Computed values

With r2SCAN, we obtain for the (10-1) surface of Ca2YIrO6 (space group P21/c) (ending in O over O, O and Ca) a surface energy γ of 1.36 J m⁻².
With r2SCAN, we obtain for a neutral vacant tantalum site in C40 tantalum disilicide (space group P6_422, hexagonal) (in the tantalum-rich limit) an unrelaxed E_form of 4.09 eV and a ΔM_tot of 0.0 μB.
With r2SCAN, we obtain for the (101) surface of Rh2FeSb (space group I4/mmm) (ending in half a plane of Fe over Rh) a Δz of surface Fe (positive away from the slab center) of -0.28 Å.
With HSE06, we obtain for the (1 3 0) face of monoclinic Ba2NbF8 (space group Cm, monoclinic) (top layer F, then 2 F, from the bulk band edges) an ionization potential (IP) of 6.18 eV.
With HSE06, we obtain for the (1 0 0) face of natrolite (Na2Al2Si3O10·2H2O) (top layer half a layer of O, then SiOH, half a layer of O and O, from the bulk band edges) an electron affinity χ of 1.82 eV.
Calculations on a silicon-on-hafnium antisite defect paired with phosphorus substituting for silicon in zircon-type hafnium silicate with PBE0 yield a transition level ε(+/0) measured from the VBM of 5.41 eV and a transition level ε(0/−) measured from the VBM of 5.53 eV.
Calculations on interstitial hydrogen in orthorhombic Cu3NbSe2S2 (space group Cmm2, orthorhombic) (in the growth limit that most favours this defect) with r2SCAN with HSE06 band edges yield a formation energy ΔE_f with the Fermi level at the center of the bandgap of 2.07 eV.
With r2SCAN, we obtain for the (1 0 0) face of tetragonal TbIr4B4 (space group P4_2/n, tetragonal) (top layer Tb, then Ir and, on the other side, top layer Ir, then IrB) a mean surface energy γ of 1.90 J m⁻² and a directionally averaged mean tensile surface stress f of -2.1 N/m.
Calculations on the (0001) surface of Zr2InN (space group R-3m) (ending in In over Zr) with r2SCAN yield a work function φ of 4.02 eV.
Calculations on carbon substituting for nitrogen paired with boron substituting for aluminum in w-aluminum nitride with HSE06 (remark: B_Al–C_N(+5) has rearranged away from the named sites; B_Al–C_N(+5) may not be converged) yield a net spin moment at charge +5 of 0 μB.
Calculations on the (110) surface of K2NaNiF6 (space group I4/mmm) (ending in F over 2 K, from the bulk band edges) with r2SCAN+U yield an ionization potential (IP) of 6.29 eV.
Calculations on interstitial Te in Cu2HfTe3 (space group C2/m) (in the growth that favours it most) with r2SCAN with HSE06 band edges (remark: further charges may be stable) yield a formation energy at the VBM for charge state 0 of 2.01 eV and a formation energy at the VBM for charge state -1 of 3.05 eV.
Calculations on a vacant potassium site in monoclinic K2ThSeS2 (space group C2/m, monoclinic) (2a site at x = 0, y = 0, z = 0, growth conditions giving the lowest defect formation energy) with r2SCAN+rVV10 with HSE06 band edges (remark: further charges may be stable) yield a formation energy at the VBM for charge state +1 of 1.20 eV, a formation energy at the VBM for charge state 0 of 1.46 eV and a formation energy at the VBM for charge state -1 of 2.35 eV.
With r2SCAN+rVV10 with HSE06 band edges, we obtain for Te vacancy in MgHg2Cd2Te5 (space group I-4m2) (site 2c at 0 0.5 0.25, in the growth that favours it most) a formation energy at the VBM for charge state +2 of 0.28 eV, a formation energy at the VBM for charge state 0 of 1.27 eV, a formation energy at the VBM for charge state -1 of 2.40 eV and a formation energy at the VBM for charge state -2 of 3.19 eV.
Calculations on the (001) surface of orthorhombic LaFeO3 (space group Pnma) (ending in 2 O over O, from the bulk band edges) with r2SCAN+U yield an ionization potential (IP) of 5.68 eV.
Calculations on the (0001) surface of Ba2IrO6 (space group P63mc) (ending in BaO3 over Ir and, on the other side, ending in Ba over 3 O) with r2SCAN yield a mean surface energy γ of 0.41 J m⁻² and a directionally averaged mean tensile surface stress f of 0.7 N/m.